Formula; Space group; System; Functional; Remark; Result
ordered Hf0.5Zr0.5O2; Pc; pair made of Y substituting for Hf and Y substituting for Zr, polar orthorhombic phase, Hf and Zr in alternate (001) planes, charge -1, spin 1/2, about C1 symmetry, nucleus: O with 2 Hf at 2.12 to 2.16 Å, 1 O at 2.36 Å and 1 Y at 2.38 Å, with the most spin; DD-PBE0 on HSE06 geometries; this charge is never the stable one; "isotropic ¹⁷O hyperfine coupling a -45.4 MHz; axial ¹⁷O hyperfine coupling b (A∥ = a + 2b) -99.4 MHz; quadrupole coupling eQVzz/h of ¹⁷O -10.8 MHz; net spin on the atom (in its Voronoi cell) 0.638 electrons"
hafnon (HfSiO4); -; pair made of P substituting for Si and a missing Hf atom, charge 0, spin 1/2, about C1 symmetry, nucleus: O with 1 Si at 1.61 Å and 2 Hf at 2.12 to 2.28 Å, 2.75 Å from the atom with the most spin; r²SCAN on HSE06 geometries; "this charge is never the stable one; in a test radical the isotropic part was over 25% off the all-electron value"; "isotropic ¹⁷O hyperfine coupling a -2.21 MHz; axial ¹⁷O hyperfine coupling b (A∥ = a + 2b) -5.32 MHz"
rutile GeO2; P42/mnm; pair made of Al substituting for Ge and Al substituting for Ge, charge 0, spin 1, about Cs symmetry, nucleus: O with 1 Ge at 1.97 Å and 2 Al at 1.98 to 2.02 Å, with the most spin; PBEsol on HSE06 geometries; not a gapped ground state in this method; "isotropic ¹⁷O hyperfine coupling a -10.3 MHz; axial ¹⁷O hyperfine coupling b (A∥ = a + 2b) -38.0 MHz; quadrupole coupling eQVzz/h of ¹⁷O -4.94 MHz; net spin on the atom (in its Voronoi cell) 0.510 electrons"
monoclinic HfO2; P21/c; pair made of Si substituting for Hf and W substituting for Hf, charge 0, spin 1, about C1 symmetry, nucleus: O with 1 Si at 1.70 Å, 1 W at 2.36 Å and 2 Hf at 2.42 to 2.77 Å, 2.36 Å from the atom with the most spin; HSE06; -; "isotropic ¹⁷O hyperfine coupling a -12.3 MHz; axial ¹⁷O hyperfine coupling b (A∥ = a + 2b) -1.65 MHz; quadrupole coupling eQVzz/h of ¹⁷O -5.68 MHz; field-gradient asymmetry η 0.39; net spin on the atom (in its Voronoi cell) 0.042 electrons; net s spin on the atom (in its PAW sphere) 0.003 electrons"
θ-Al2O3; C2/m; pair made of Mg substituting for Al and Mg substituting for Al, charge 0, spin 1, on the Al site with 6 O at a mean 1.93 Å and the Al site with 6 O at a mean 1.93 Å, about Ci symmetry, nucleus: O with 3 Al at 1.76 to 1.89 Å, 2.95 Å from the atom with the most spin, mean of 2 alike; DD-PBE0 on HSE06 geometries; -; "isotropic ¹⁷O hyperfine coupling a -2.38 MHz; axial ¹⁷O hyperfine coupling b (A∥ = a + 2b) -2.02 MHz; quadrupole coupling eQVzz/h of ¹⁷O 2.73 MHz; net spin on the atom (in its Voronoi cell) 0.020 electrons"
rutile (TiO2); -; pair made of Mg substituting for Ti and a missing O atom, charge +1, spin 1/2, about C1 symmetry, nucleus: O with 2 Ti at 1.99 to 2.24 Å and 1 Mg at 2.00 Å, with the most spin; HSE06; this charge is never the stable one; "isotropic ¹⁷O hyperfine coupling a -51.1 MHz; axial ¹⁷O hyperfine coupling b (A∥ = a + 2b) -129 MHz; quadrupole coupling eQVzz/h of ¹⁷O -13.8 MHz; field-gradient asymmetry η 0.20; net spin on the atom (in its Voronoi cell) 0.865 electrons; net s spin on the atom (in its PAW sphere) 0.013 electrons"
monoclinic ZrO2; P21/c; pair made of Y substituting for Zr and the H interstitial, charge -1, spin 1/2, about C1 symmetry, nucleus: O with 4 Zr at 2.15 to 2.26 Å, 3.87 Å from the atom with the most spin; DD-PBE0 on HSE06 geometries; this charge is never the stable one; "isotropic ¹⁷O hyperfine coupling a -0.77 MHz; axial ¹⁷O hyperfine coupling b (A∥ = a + 2b) -2.87 MHz; quadrupole coupling eQVzz/h of ¹⁷O -0.62 MHz; net spin on the atom (in its Voronoi cell) 0.031 electrons"
cubic Y2O3; -; Al substituting for Y, charge +1, spin 1/2, on the Y site with 6 O at a mean 2.28 Å, about C1 symmetry, nucleus: O with 3 Y at 2.23 to 2.34 Å, with the most spin; HSE06; -; "isotropic ¹⁷O hyperfine coupling a -42.1 MHz; axial ¹⁷O hyperfine coupling b (A∥ = a + 2b) -120 MHz; quadrupole coupling eQVzz/h of ¹⁷O -14.4 MHz; field-gradient asymmetry η 0.07; net spin on the atom (in its Voronoi cell) 0.810 electrons; net s spin on the atom (in its PAW sphere) 0.011 electrons"